Compound; Case; Method; Largest paramagnetic-state d-shell local moment at long times [Bohr magnetons]; Largest equal-time local magnetic moment of any d shell [Bohr magnetons]
B2 MgTb; Mg-site Mn, dopant: Mn, 25%; PBEsol+DMFT; 3.595; 3.721